{"formula": "KNa2", "sg": "P63/mmc", "case": "(10-10) surface, 6.3 Å film", "xc": "PBEsol", "density of states within about 0.2 eV of the Fermi level [states/eV per atom]": 0.630}
{"formula": "Ca2MgPt2", "case": "(100) film, about 9 Å thick, with Cd for the outermost Ca", "xc": "PBEsol", "remark": "doubtful", "density of states within about 0.2 eV of the Fermi level [states/eV per atom]": 0.368}